DFT results

Formula, Space group, Case, Functional, Result
Li2Bi2Se3S(1 0 0) surface, Imm2, 5.6 Å thick film, PBE0@PBE, calculated VBM–CBM gap 2.22 eV
tetragonal scheelite BiVO4(0 0 1) surface, -, 8.7 Å thick film, DFT-r2SCAN, E_vac − E_VBM 7.47 eV